At the r2SCAN level, monoclinic SrIr2In2 (P21/m) shows an optical reflectivity R at 450 nm of 53 %, an optical reflectivity R at 550 nm of 60 %, an optical reflectivity R at 633 nm of 62 % and an optical reflectivity R at 650 nm of 63 %.
At the r2SCAN level, orthorhombic SrCaPdSi3 (Fmmm) shows an optical reflectivity R at 450 nm of 36 %, an optical reflectivity R at 550 nm of 38 %, an optical reflectivity R at 633 nm of 41 % and an optical reflectivity R at 650 nm of 40 %.
At the r2SCAN level, tetragonal TiRhPdSn (I-4m2) shows an optical reflectivity R at 450 nm of 51 %, an optical reflectivity R at 550 nm of 50 %, an optical reflectivity R at 633 nm of 49 % and an optical reflectivity R at 650 nm of 49 %.
According to r2SCAN, monoclinic Y4Pt5Zn (C2/m) has an optical reflectivity R at 450 nm of 50 %, an optical reflectivity R at 550 nm of 46 %, an optical reflectivity R at 633 nm of 48 % and an optical reflectivity R at 650 nm of 50 %.
At the r²SCAN+U+rVV10 level, Rb2NiBr4Cl2 (I4/mmm) shows an optical reflectivity R at 450 nm of 16 %, an optical reflectivity R at 550 nm of 12 %, an optical reflectivity R at 633 nm of 6 % and an optical reflectivity R at 650 nm of 5 %.
At the r2SCAN level, monoclinic YZn11Al (C2/m) shows an optical reflectivity R at 450 nm of 73 %, an optical reflectivity R at 550 nm of 70 %, an optical reflectivity R at 633 nm of 67 % and an optical reflectivity R at 650 nm of 67 %.
According to r2SCAN, hexagonal MgIn2As2 (P63/mmc) has an optical reflectivity R at 450 nm of 50 %, an optical reflectivity R at 550 nm of 45 %, an optical reflectivity R at 633 nm of 43 % and an optical reflectivity R at 650 nm of 42 %.
According to r2SCAN, orthorhombic YMg2GaGe2 (Pmc21) has an optical reflectivity R at 450 nm of 60 %, an optical reflectivity R at 550 nm of 57 %, an optical reflectivity R at 633 nm of 56 % and an optical reflectivity R at 650 nm of 56 %.
At the r2SCAN level, hexagonal Pt2GaSb (P-6m2) shows an optical reflectivity R at 450 nm of 57 %, an optical reflectivity R at 550 nm of 55 %, an optical reflectivity R at 633 nm of 57 % and an optical reflectivity R at 650 nm of 56 %.
According to r2SCAN, orthorhombic Zr5Sn2Si2 (Cmce) has an optical reflectivity R at 450 nm of 44 %, an optical reflectivity R at 550 nm of 46 %, an optical reflectivity R at 633 nm of 46 % and an optical reflectivity R at 650 nm of 47 %.
At the r2SCAN level, orthorhombic PdInGa (Pnma) shows an optical reflectivity R at 450 nm of 64 %, an optical reflectivity R at 550 nm of 64 %, an optical reflectivity R at 633 nm of 66 % and an optical reflectivity R at 650 nm of 67 %.
According to r2SCAN, CaPdPtGa2 (P4/nmm) has an optical reflectivity R at 450 nm of 57 %, an optical reflectivity R at 550 nm of 67 %, an optical reflectivity R at 633 nm of 67 % and an optical reflectivity R at 650 nm of 68 %.